Simulation summary

LDA predicts that a sheet of Mo2S3Se (remark: doubtful) has an IP of 5.8 eV.
PET-MAD-S 1.6+D3(BJ) (machine-learned potential) predicts that Bi4SSe3Te2 [C2/m] has a volume of 30 Å3/atom.